{"formula": "LiNbO2", "sg": "P63/mmc", "case": "O vacancy", "xc": "HSE", "transition level below conduction band (-1/-2) [eV]": 0.17}
{"formula": "Li8TaNb7O24", "sg": "R3", "case": "O vacancy, site 9b at 0.02 0.67 0.22", "xc": "r2SCAN with HSE06 band edges", "remark": "further charges may be stable", "transition level below conduction band (+2/+1) [eV]": 0.88}
{"formula": "Ga4O8Ti", "sg": "C2/m", "case": "O monovacancy, site 4i at 0.17 0 0.22", "xc": "DD-RSH-CAM", "remark": "further charges may be stable", "transition level below conduction band (+2/+1) [eV]": 1.27}
{"formula": "indium niobate (InNbO4)", "sg": "C2/m", "case": "O monovacancy, site 4i at 0.13 0 0.99", "xc": "r2SCAN with HSE06 band edges", "transition level below conduction band (0/-1) [eV]": 1.01, "transition level below conduction band (-1/-2) [eV]": 0.51}
{"formula": "Hf3O3N2", "sg": "Cm", "case": "S on N's site, site 2a at 0.62 0 0.69", "xc": "r2SCAN with HSE06 band edges", "transition level below conduction band (+1/-2) [eV]": 0.63}
{"formula": "layered perovskite lanthanum dititanate", "sg": "P2_1", "case": "interstitial H atom", "xc": "DD-RSH-CAM", "transition level below conduction band (0/-1) [eV]": 0.68}
{"formula": "MgO2Zn", "sg": "P3m1", "case": "interstitial Zn", "xc": "r2SCAN with HSE06 band edges", "remark": "further charges may be stable", "transition level below conduction band (+2/+1) [eV]": 0.28}
{"formula": "barium zirconate (BaZrO3)", "sg": "I4/mcm", "case": "interstitial Zr", "xc": "r2SCAN with HSE06 band edges", "transition level below conduction band (+4/+3) [eV]": 1.04, "transition level above valence band (+3/+2) [eV]": 4.00, "transition level below conduction band (+3/+2) [eV]": 0.70, "transition level above valence band (+2/0) [eV]": 4.04, "transition level below conduction band (+2/0) [eV]": 0.66}